{"compound": "one adsorbed H atom on an Cu(100) substrate", "method": "r²SCAN+rVV10", "remark": "not checked against measurements", "ΔE_ads from the free atom (negative = exothermic) [eV]": -2.625}